Computed values

When the band of the bend of OH bonded to Ga and In (mixed with the bend of OH bonded to two Zn; the 3rd highest in wavenumber of 4 such; one mode per cell) at the reacting site before the step O-H* + O-WF5* → (O)2WF4* + HF (earlier: WF6 binds at O-H and loses F as HF) on amorphous InGaZnO4 with 6.9 OH per nm² (1.2 nm² cell) is calculated with rev-vdW-DF2 (remark: not checked against measurements; one small patch, and a learned potential made the glass), the absolute IR intensity A per cell (E-field perpendicular to the surface) is 5.9 km/mol.

We ran PBEsol ΔSCF on HSE06+D3(BJ) geometries on a W atom (bonded to 1 H at 1.88 Å and 5 Se at 2.49 to 2.53 Å; bonded to the added H; 3.1 Å into the monolayer WSe2 from the other interface) at a Se vacancy with added 2 H (charge -1; spin moment 1 μB; 2.0 Å into the monolayer WSe2 from the interface) in a stack of 1L WSe<sub>2</sub> covered by amorphous HfO<sub>2</sub> (remark: atoms' shifts narrowly missed their lab check; one small model of the interface; the mean of any spin-split line) and found that its W 4f core-level binding energy shift, referenced to the mean line inside monolayer WSe<sub>2</sub> without the defect is -0.51 eV.

We ran r2SCAN with semicore states on an O atom (bonded to 1 In and 3 Zn at 1.86 to 2.09 Å) in a-In-Zn-O (cation ratio In:Zn = 1:1) (sample 6, generated by quenching, no defect introduced) (remark: such values missed their lab check; a learned potential made the glass) and found that its oxygen-17 quadrupolar coupling C_Q is 1.36 MHz.

We ran GGA-PBEsol on TiO<sub>2</sub> in the rutile structure with C occupying 1 of the Ti sites in 16 formula units (stress-free, space group Cm, the ideal rutile cell's axes a ≤ b) (remark: not checked against measurements) and found that its cell length a is 4.595 Å, its lattice parameter b is 4.618 Å, its unit-cell dimension c is 2.938 Å, its formula-unit volume is 31.17 Å³ and its max(abs(α − 90°), abs(β − 90°), abs(γ − 90°)) is 0.4 deg.

We ran LAK ΔSCF on r2SCAN geometries on a Ga atom (with a share of the trapped electrons; neighbours O at 1.84, 1.90 and 1.91 Å; nearest metal Ga at 2.47 Å; 1.73 Å from the defect) at an O vacancy (charge 0; the missing O was bonded to 3 Ga; nearest metals Ga at 1.4 Å, Ga at 1.7 Å, Ga at 2.1 Å, Ga at 3.1 Å and Ga at 3.6 Å) in a-In-Ga-O (cation ratio In:Ga = 1:5) (remark: not checked against measurements; a learned potential made the glass) and found that its Ga 2p BE shift vs. mean Ga BE of the defect-free film is -0.48 eV.

We ran r2SCAN ΔSCF on C<sub>O</sub>–Li<sub>i</sub> in monoclinic HfO<sub>2</sub> (charge +1, on the O site with 4 Hf at 2.14 to 2.25 Å, atom: Hf with 6 O at 2.05 to 2.28 Å, 1 C at 2.13 Å and 1 Li at 2.81 Å, 2.1 Å from the defect) (remark: such values missed their lab check, which had only other elements; the frozen core may make Hf's shifts 10 to 20% too large) and found that its Hf 4f core-level shift relative to the perfect crystal is -0.60 eV, its Hf 4f initial-state CLS vs. defect-free bulk is -0.37 eV and its final-state relaxation contribution to the Hf 4f BE shift from the perfect-lattice value is -0.23 eV.

We ran optB88-vdW//rev-vdW-DF2 on the reaction Si2H6* → 2 SiH3* on Ni-terminated δ-Ni2Si(100) (axes b < a < c) precovered with 5.7 Cl per nm² (slab cell with a surface area of 1.05 nm²) (remark: the same calculation in rev-vdW-DF2 missed its lab check on clean surfaces' barriers; a lower path, on which other bonds change too, may exist; the clean surface was searched harder than the layer) and found that its TS energy shift, covered minus clean surface, gas-referenced is 1.76 eV.

When single Sr atom on freestanding 1H-MoSe<sub>2</sub> monolayer with an Se divacancy formed by removing the top and bottom Se atoms of one column is calculated with RPBE on r2SCAN+rVV10 geometries (remark: not checked against measurements; assumes that the spin changes freely), the trans-sheet penetration energy barrier measured from the as-landed position is 4.67 eV.

When the reaction MoN(PF3)3* → MoN(PF3)2* + PF3* on Mo/N-terminated β-Mo2N(001) is calculated with RPBE//rev-vdW-DF2 (remark: this method puts whole depositions too far uphill; the program warned about an electronic state), the Δ<sub>r</sub>E for separately adsorbed species is 0.16 eV.

When Si dangling-bond defect backed by Ge, O and Si, one each, near the interface of HfO<sub>2</sub>/SiO<sub>2</sub> on Si<sub>0.75</sub>Ge<sub>0.25</sub>(001) strained to Si (0.6 Å into the Si0.75Ge0.25 from interface 1, the upper (001) face of Si0.75Ge0.25 against SiO2, total charge +1, reaction: Si-H → H in one of that atom's back bonds) is calculated with HISS (remark: one path at one site in one model; the same calculation in HSE06 missed its lab check), the transition-state energy relative to the neutral passivated site and a hole at the Si<sub>0.75</sub>Ge<sub>0.25</sub> valence-band maximum is 2.10 eV.

We ran B3LYP-D4/C-PCM on the second transition state in the aqueous cleavage of the Si-N bond of Si(OH)F2-NHSiH3 (a cluster model of silicon nitride) by F⁻ with NH4⁺ (3 further explicit waters, etchant at 1 mol/L, its parts already together, associative path; at this point: 2 H transfers) and found that its Si-N bond distance (bond to the leaving group) is 1.804 Å and its magnitude of the unstable-mode frequency is 939 1/cm.

We ran LAK on r2SCAN geometries on a Ga atom (bonded to 4 O; to 5 O without the defect; 2.20 Å from the defect) at an O vacancy holding one H (charge +1; as H on metal; the missing O was bonded to 1 In and 2 Ga; nearest metals Ga at 1.7 Å, Ga at 2.2 Å, In at 2.3 Å, In at 3.0 Å and Zn at 3.4 Å) in amorphous oxide with a metal composition of In:Ga:Zn = 2:1:1 (remark: such values missed their lab check; a learned potential made the glass) and found that its ⁷¹Ga quadrupole coupling constant (C_Q) is 27.6 MHz.

We ran r²SCAN on N on O's site next to N on O's site in rhombohedral LaAlO3 (R-3c) (in its lowest form at each charge) (remark: rough, as the host's stress is far from linear; not checked against measurements) and found that its relaxation volume ΔV<sub>rel</sub> of the +3 charge state, Fermi energy at the valence band edge is 14.6 Å³ and its relaxation volume (charge state +3, electron reservoir at the CBM) is 11.8 Å³.

We ran r²SCAN on an In atom (neighbours O at 2.11, 2.15, 2.17, 2.28 and 2.31 Å; H at 1.77 Å; nearest metal Ga at 3.04 Å; 1.77 Å from the defect) at interstitial H (charge -1; as H on metal; nearest metals In at 1.8 Å, In at 2.1 Å, Ga at 2.7 Å, In at 3.2 Å and Ga at 3.4 Å) in a-In-Ga-O (cation ratio In:Ga = 1:1) (remark: such values missed their lab check, which had only other elements; a learned potential made the glass; usually not the lowest form at this charge; includes a lasting rearrangement of the glass; the sign means little, as η is near 1) and found that its C_Q (e²qQ/h) of ¹¹⁵In is 260 MHz and its asymmetry parameter of the nuclear quadrupole interaction is 0.93.

When anatase TiO<sub>2</sub>(001), initially without adsorbates, modified by swapping 3.1 O per square nanometre for 2 Br apiece (1.28 nm² slab cell) is calculated with rev-vdW-DF2//r2SCAN+rVV10 (remark: a rebuilt layer, which a real surface needn't reach; the starting surface has a lower form), the shift of the vacuum level from the unmodified surface, relative to the potential deep in the slab is 1.03 eV.

We ran r²SCAN on the 13 O atoms (those within 4 Å of the defect) at an O vacancy holding one H (charge +1; as H on metal; the missing O was bonded to 3 In and 1 Zn; nearest metals In at 2.2 Å, In at 2.5 Å, Zn at 2.5 Å, In at 2.5 Å and In at 3.0 Å) in amorphous oxide with a metal composition of In:Ga:Zn = 1:3:6 (remark: not checked against measurements; a learned potential made the glass; without the cell's charged background, about 0.2 eV higher per unit of positive charge) and found that its average defect-induced change in the initial-state O 1s binding energy of the same atoms is 0.13 eV.

We ran r²SCAN on Zn<sub>Si</sub>–F<sub>i</sub> in diamond cubic Si (total spin moment of 1 μB in the 0 charge state and 0 μB in the -1 charge state) (remark: such values missed their lab check) and found that its effective vibrational energy ħΩ of the charge 0 state along the 0/-1 configuration coordinate is 21 meV, its energy released on relaxing charge state -1 from the equilibrium geometry of charge state 0 to its own is 0.13 eV, its Huang-Rhys parameter for charge state -1, from the relaxed geometry of charge state 0 is 5.3, its effective vibrational energy ħΩ of the charge -1 state along the 0/-1 configuration coordinate is 25 meV and its PL band width W(0 K) for electron capture by the 0 state is 0.14 eV.

When Ru at the Σ13 (510)[001] symmetric tilt grain boundary in fcc Cu (substituting for Cu, 3.07 solute atoms per nm²) is calculated with r2SCAN + Landauer transport (remark: this method missed its lab check on pure metals' clean boundaries; what a magnetic solute adds depends strongly on the functional; the functionals differ on the solute's moment; may not be converged), the spin-up resistance-area product is 0.434 fΩ m² and the RA_↓ is 0.983 fΩ m².

We ran r2SCAN+rVV10 on r2SCAN geometries on an added Zn atom in a-MgSiO<sub>3</sub> (q = +1, midgap Fermi level, mean over the most stable site in each supercell) (remark: not checked against measurements; a learned potential made the glass) and found that its solution energy with bulk zinc as the reference state is 0.58 eV and its solution energy referenced to the isolated Zn atom is -1.10 eV.

When a single Ta adatom on Al(111) with both in-plane lattice constants reduced by 1.5% is calculated with transition-state theory on RPBE (remark: not checked against measurements; the prefactor is assumed, and may be tenfold off; only a scale, as the barrier is under 3 kT), the surface-diffusion hop rate per path, lowest-barrier direction, 250 °C is 1.2e+12 s⁻¹ and the surface-diffusion hop rate per path, lowest-barrier direction, 400 °C is 2.6e+12 s⁻¹.

When a free-standing 1.09 nm thick (111) film of Nb3Al (Pm-3n) (15 atomic layers, both faces Al-terminated, 300 K, current along [10-1]) is calculated with r²SCAN (remark: not checked against measurements), the Sharvin conductance per width G<sub>Sh</sub>/W at a Fermi-level offset of -0.2 eV is 3.90 G₀/nm, the Sharvin conductance per width G<sub>Sh</sub>/W at a Fermi-level offset of -0.1 eV is 3.38 G₀/nm, the Sharvin conductance per width G<sub>Sh</sub>/W at a Fermi-level offset of +0.1 eV is 3.05 G₀/nm and the Sharvin conductance per width G<sub>Sh</sub>/W at a Fermi-level offset of +0.2 eV is 2.76 G₀/nm.

We ran binary-encounter-Bethe (BEB) theory on G0W0 levels//ωB97X-D3(BJ) on gaseous Si(CF3)3 (name: tris(trifluoromethyl)silicon) (remark: not checked against measurements) and found that its electron-impact TICS at 100 eV is 17.1 Å², its electron-impact TICS at 200 eV is 15.8 Å², its electron-impact TICS at 500 eV is 10.5 Å² and its electron-impact TICS at 1000 eV is 6.67 Å².

When the reaction Mo((CH<sub>3</sub>)<sub>3</sub>CN)2Cl<sub>2</sub>* → Mo((CH<sub>3</sub>)<sub>3</sub>CN)Cl<sub>2</sub>* + (CH<sub>3</sub>)<sub>3</sub>CN* on Mo(110) precovered with 11.4 H per nm² (slab cell with a surface area of 1.75 nm²) is calculated with rev-vdW-DF2, the d<sub>TS</sub>(Mo-N), breaking bond is 3.00 Å, the magnitude of the imaginary frequency at the transition state in the rigid-slab approximation is 65 1/cm, the transition-state net Bader charge of the adsorbate is -1.94 e and the change in forward activation energy on including zero-point energy is -0.01 eV.

When O diffusion along the coherent interface of Ir(111) with Ru(0001) (surface cell ratio 1:1, misorientation 0°, Ru strain ε1 = 0.5%, ε2 = 0.5%) is calculated with RPBE (remark: the same calculation in r2SCAN missed its lab check; an idealized interface), the segregation energy, E<sub>seg</sub>, with respect to the most stable bulk site in Ir (negative for attraction) is -0.71 eV.

When an O atom (of a hydroxyl; neighbours Ga at 1.87 Å (which has 4 O), Ga at 2.00 Å (5 O); H at 0.982 Å; 0.98 Å from the defect) at interstitial H (charge -1; as a hydroxyl; nearest metals Ga at 2.3 Å, Ga at 2.4 Å, Ga at 2.6 Å, Ga at 3.0 Å and In at 3.3 Å) in a-In-Ga-O (cation ratio In:Ga = 1:2) is calculated with HSE06 on r2SCAN geometries (remark: such values missed their lab check; a learned potential made the glass; metals trap two of the electrons, and in HSE06 such forms are almost never as stable as charge +1), the oxygen-17 quadrupolar coupling C_Q is 6.74 MHz and the asymmetry parameter of the nuclear quadrupole interaction is 0.64.

We ran PBEsol on r2SCAN geometries on substitutional Sn on the Ti site in amorphous Ti<sub>35</sub>Al<sub>15</sub>N<sub>50</sub> (site average) (remark: not checked against measurements; a learned potential made the glass; some hops don't start from their lowest state; some hops end in hardly any well; sites were chosen for an easy hop of the host's atom) and found that its migration barrier into a neighboring Ti vacancy is 0.68 eV.

We ran r²SCAN on Mg<sub>Si</sub>–F<sub>i</sub> in 4H-SiC (4H polytype, charge 0, Cs symmetry, local vibrational mode: the 3rd highest of 6, in a phonon gap) (remark: its lab check passed, but had no case like this) and found that its harmonic isotopic frequency shift on replacing ²⁴Mg with ²⁶Mg at the defect's Mg site is -3.3 1/cm.

We ran r2SCAN+rVV10//rev-vdW-DF2 on the elementary step CH<sub>3</sub>N(CH<sub>3</sub>)CHC(CH<sub>3</sub>)O* → N(CH<sub>3</sub>)<sub>2</sub>* + CH<sub>3</sub>C(CH)O* over Al/Cu-terminated η2-CuAl(001) with lattice axes ordered b < c < a (remark: the same calculation in rev-vdW-DF2 missed its lab check) and found that its E<sub>a</sub> from the adsorbed reactant is 0.73 eV.

We ran r2SCAN ΔSCF on r2SCAN+rVV10 geometries on a surface Ge atom (bonded to H and 2 Ge, and to Mo of the adsorbate; 0.1 Å above the adsorbate-free surface's top heavy atom) beside reacted MoO2Cl2 (inserted into a surface Ge-Ge bond) on Ge(100)-(2×1) with two H atoms per dimer, one at each end (adsorbed at an areal density of 0.78/nm²) (remark: its lab check passed, but had no case like this; a 3p hole stands in for the 3d one; other products may be lower) and found that its binding energy E<sub>b</sub> of the germanium 3d5/2 level with respect to the vacuum level of the surface without adsorbates (calibrated to one measured line) is 33.62 eV, its Ge 3d5/2 relative binding energy (substrate line set to zero) is -0.04 eV, its Ge 3d5/2 core-level shift excluding final-state screening, relative to the same line of the substrate is -0.23 eV and its final-state relaxation term in BE(Ge 3d5/2) − BE(substrate Ge 3d5/2) is 0.19 eV.

When an O atom (bonded to 3 Ga; 3.24 Å from the defect) at interstitial H (charge +1; as a hydroxyl; nearest metals Ga at 2.4 Å, Zn at 2.5 Å, Ga at 3.1 Å, Ga at 3.2 Å and Ga at 3.3 Å) in amorphous oxide with a metal composition of In:Ga:Zn = 1:4:1 is calculated with r²SCAN (remark: not checked against measurements; a learned potential made the glass; includes a lasting rearrangement of the glass; without the cell's charged background, about 0.2 eV higher per unit of positive charge; with the core hole its sign may differ), the initial-state O 1s core-level binding energy shift relative to the O average in the defect-free film is 0.61 eV and the initial-state oxygen 1s core-electron binding energy minus that of the same atom without the defect is 0.19 eV.

We ran LDA on Sr-doped t-Hf<sub>0.5</sub>Zr<sub>0.5</sub>O<sub>2</sub> (P42/nmc) with 3.12% cation substitution, 1.56% charge-compensating and 1.56% uncompensated O vacancies per O site (zero external stress, random alloy modelled by one Zr<sub>16</sub>Hf<sub>15</sub>SrO<sub>62</sub> SQS) (remark: not checked against measurements; the tetragonal cell is distorted, and is tetragonal only on average) and found that its mean optical dielectric constant is 5.65.

We ran r2SCAN+rVV10 on a shorted capacitor of tetragonal (P4mm) PbZr0.5Ti0.5O3 (001) between Al(001) electrodes (16 cation planes thick, ending in (Zr,Ti)O2 below and PbO above, ordered alloy, fcc Al strained to fit the film, abrupt single-domain model, polarized away from the top interface, planes counted from the interface that the polarization points away from) (remark: not checked against measurements) and found that its polar cation–anion off-centring along the film normal in cation layer 1 is 0.62 Å, its polar cation–anion off-centring along the film normal in cation layer 2 is 0.33 Å, its polar cation–anion off-centring along the film normal in cation layer 3 is 0.45 Å, its polar cation–anion off-centring along the film normal in cation layer 4 is 0.34 Å, its polar cation–anion off-centring along the film normal in cation layer 5 is 0.46 Å and its polar cation–anion off-centring along the film normal in cation layer 6 is 0.34 Å.